Simulation summary

We ran r²SCAN+rVV10 on InGaWO6 (P-421m) and found that its formation energy is -2.14 eV/atom.